First-principles data

Within PBEsol + dilute-defect thermodynamics with r2SCAN vibrations, the Si_i defect in tetragonal WSi2 (tungsten disilicide) in I4/mmm (lowest-energy non-dumbbell interstitial found, in an open site) (remark: not checked against measurements; may not be converged with the cell's size) is found to have a log10 of the equilibrium concentration per lattice site at 400 °C (stoichiometric crystal) of -41.3, a log10 of the equilibrium concentration per lattice site at 400 °C (0.2 at.% excess Si) of -35.2 and a log10 of the equilibrium concentration per lattice site at 400 °C (0.2 at.% excess W) of -51.1.